Fm-3m BaF2(111) on a Pnma GeS(100) substrate by r²SCAN+rVV10 -> work of separation 0.291 J/m², shortest distance across 2.69 Å, interface dipole -0.270 eV
Fm-3m LiCl(100) on a Pnma CuSbS2(001) substrate by r²SCAN+rVV10 with HSE06 band edges -> valence offset (film less substrate) -2.48 eV, conduction offset (film less substrate) 3.77 eV
NiSi on InP(110) by r²SCAN -> interface energy 0.957 J/m²
monoclinic Ta2InBiY2O12 (P2/c) by GGA-PBEsol -> density 7.82 g/cm³, energy above competing phases 29 meV/atom
CdTe/Mg0.6875Cd0.3125Te heterojunction (substrate: CdTe(001)) by HSE06 + spin-orbit coupling -> electron barrier from the first layer into the second 0.618 eV, hole barrier from the first layer into the second 0.429 eV, computed first layer's gap 1.27 eV, computed second layer's gap 2.31 eV
Fm-3m PtIn2(110) on a R-3 TiNb3O6(10-11) substrate by r²SCAN+rVV10 -> shortest distance across 2.19 Å, interface dipole 0.0935 eV
orthorhombic NbHfS (Pnma) by r²SCAN -> volume 16.6 Å³/atom
W(110) on TiAl-ended Ti3AlC(001) (antiperovskite structure) by r²SCAN+rVV10 -> work of separation 4.06 J/m², work of adhesion (at most twice the metal's surface energy) 4.06 J/m², contact angle 87.8 degrees, spacing 2.18 Å